{"compound": "cubic ReO3", "space_group": "Pm-3m", "system": "uniaxial [110] strain of -0.75%", "method": "DFT (PBEsol)", "remark": "without LO-TO splitting", "highest phonon wavenumber at q = 0 (without LO–TO splitting) [cm-1]": 728}
{"compound": "beta-AlCo", "system": "pressure: 12 GPa", "method": "PET-OMAD-S (machine-learned potential)", "remark": "without LO-TO splitting", "highest phonon wavenumber at q = 0 (without LO–TO splitting) [cm-1]": 375}
{"compound": "Ga2AlSb3 (gallium aluminum antimonide)", "space_group": "I-4m2", "method": "DFT (PBEsol)", "remark": "without LO-TO splitting", "highest phonon wavenumber at q = 0 (without LO–TO splitting) [cm-1]": 328}
{"compound": "YPtAs (yttrium platinum arsenide)", "space_group": "F-43m", "method": "DFT (PBEsol)", "remark": "without LO-TO splitting", "highest phonon wavenumber at q = 0 (without LO–TO splitting) [cm-1]": 196}